{"formula": "Ca3SnSe4", "sg": "Cmmm", "case": "neutral Ca interstitial, 32-atom cell, from the pure elements", "xc": "GAM", "remark": "doubtful: it includes the strain energy of another functional's geometry", "ΔEf [eV]": 2.46}
{"formula": "Pt5PdAg2", "sg": "C2/m", "case": "neutral platinum monovacancy (next to 4 Pd and 8 Pt), relative to the pure elements, supercell of 32 atoms", "xc": "PBEsol", "ΔEf [eV]": 1.21}
{"formula": "PbCd5S3Te3", "sg": "Cm", "case": "neutral tellurium monovacancy (next to 2 Cd and 2 Pb), relative to the pure elements, supercell of 36 atoms", "xc": "r2SCAN+rVV10", "ΔEf [eV]": 1.13}
{"formula": "hexagonal lutetium(III) hydride", "case": "neutral oxygen in an interstitial position, 24-atom cell, H-rich growth conditions", "xc": "r²SCAN", "ΔEf [eV]": -3.18}
{"formula": "Ba2MgBiO6", "sg": "Fm-3m", "case": "neutral hydrogen in an interstitial position, relative to the pure elements, supercell of 30 atoms", "xc": "OFR2", "remark": "doubtful: it includes the strain energy of another functional's geometry", "ΔEf [eV]": -1.77}
{"formula": "δ-lithium aluminium oxide", "case": "neutral oxygen monovacancy, relative to the pure elements, supercell of 40 atoms", "xc": "vdW-DF-cx", "remark": "doubtful: it includes the strain energy of another functional's geometry", "ΔEf [eV]": 7.32}
{"formula": "Nb15In", "sg": "Pm-3m", "case": "neutral indium on the niobium site (site 2 of 4), 32-atom cell, In-rich growth conditions", "xc": "N12", "remark": "doubtful: it includes the strain energy of another functional's geometry", "ΔEf [eV]": -0.15}
{"formula": "Na3NbS2Se2", "sg": "Fmm2", "case": "neutral selenium on the niobium site, relative to the pure elements, supercell of 32 atoms", "xc": "LDA", "remark": "doubtful: it includes the strain energy of another functional's geometry", "ΔEf [eV]": 4.38}
{"formula": "MoNi8", "sg": "I4/mmm", "case": "neutral molybdenum on the nickel site (next to 2 Mo and 10 Ni), 27-atom cell, Mo-rich growth conditions", "xc": "GAM", "remark": "doubtful: it includes the strain energy of another functional's geometry", "ΔEf [eV]": 0.98}
{"formula": "Y6ZnTe3S2", "sg": "C2/m", "case": "neutral Te-on-Y antisite (site 2 of 2), 36-atom cell, from the pure elements", "xc": "r2SCAN+rVV10+SOC", "remark": "doubtful: it includes the strain energy of another functional's geometry", "ΔEf [eV]": 1.68}
{"formula": "Sc3ZrCo8", "sg": "R3m", "case": "neutral scandium monovacancy (next to 12 Co, 3 Sc and 1 Zr), relative to the pure elements, supercell of 36 atoms", "xc": "r2SCAN+rVV10", "ΔEf [eV]": -1.80}
{"formula": "Cu3ZnAl2", "sg": "Imma", "case": "neutral zinc on the copper site (14-fold site), relative to the pure elements, supercell of 24 atoms", "xc": "HSE06", "remark": "doubtful: it includes the strain energy of another functional's geometry", "ΔEf [eV]": 1.10}
{"formula": "HfSnS2Te2", "sg": "P3m1", "case": "neutral tellurium on the sulfur site (site 1 of 4), relative to the pure elements, supercell of 36 atoms", "xc": "r2SCAN+D3(BJ)", "remark": "doubtful: it includes the strain energy of another functional's geometry", "ΔEf [eV]": 1.06}
{"formula": "RhNi", "sg": "I41/amd", "case": "neutral H interstitial, 36-atom cell, Rh-rich", "xc": "BEEF-vdW", "remark": "doubtful: it includes the strain energy of another functional's geometry", "ΔEf [eV]": 0.55}
{"formula": "SnPtS4", "sg": "P-3m1", "case": "neutral sulfur monovacancy (site 1 of 4), relative to the pure elements, supercell of 36 atoms", "xc": "LDA", "remark": "doubtful: it includes the strain energy of another functional's geometry", "ΔEf [eV]": 1.91}
{"formula": "SrLa2Ag2Al7", "sg": "C2/m", "case": "neutral hydrogen in an interstitial position, relative to the pure elements, supercell of 36 atoms", "xc": "r2SCAN+SOC", "ΔEf [eV]": 0.06}
{"formula": "ordered Sc0.25Ga0.125Al0.625N", "sg": "Cm", "case": "neutral aluminum monovacancy (site 4 of 4), relative to the pure elements, supercell of 64 atoms", "xc": "HSE06", "ΔEf [eV]": 9.25}
{"formula": "Y2PdAuAl4", "sg": "Amm2", "case": "neutral yttrium on the aluminum site (5-fold site), relative to the pure elements, supercell of 32 atoms", "xc": "TPSS", "remark": "doubtful: it includes the strain energy of another functional's geometry", "ΔEf [eV]": 1.61}
{"formula": "Hf6FeGe2", "sg": "P31m", "case": "neutral nitrogen in an interstitial position, relative to the pure elements, supercell of 27 atoms", "xc": "HSE06", "remark": "doubtful: it includes the strain energy of another functional's geometry", "ΔEf [eV]": -2.99}
{"formula": "HfTa2Nb3C6", "sg": "P3m1", "case": "neutral tantalum monovacancy (site 2 of 2), relative to the pure elements, supercell of 48 atoms", "xc": "SevenNet-l3i5 (machine-learned potential)", "ΔEf [eV]": 4.51}
{"formula": "Zr3Ta2Ge3", "sg": "P63/mcm", "case": "neutral tantalum monovacancy, relative to the pure elements, supercell of 32 atoms", "xc": "optB88-vdW", "remark": "doubtful: it includes the strain energy of another functional's geometry", "ΔEf [eV]": 1.38}
{"formula": "Y6Ge2As3Se", "sg": "P-1", "case": "neutral boron in an interstitial position, relative to the pure elements, supercell of 36 atoms", "xc": "PET-MAD-S 1.6 (machine-learned potential)", "ΔEf [eV]": 0.15}
{"formula": "ordered In0.75Al0.25P0.25Sb0.75", "sg": "Pmm2", "case": "neutral native phosphorus interstitial, relative to the pure elements, supercell of 32 atoms", "xc": "r²SCAN", "ΔEf [eV]": 1.78}
{"formula": "Ca5Pd2Ge", "sg": "Fmmm", "case": "neutral calcium on the palladium site (site 2 of 2), relative to the pure elements, supercell of 32 atoms", "xc": "PET-OMat-S (machine-learned potential)", "remark": "doubtful: a label or description may not fit the structure that was computed", "ΔEf [eV]": 3.29}